Q: What does vdW-DF-C09 give for Hg2AsI [#160]?
A: The volume is 31 Å³/atom.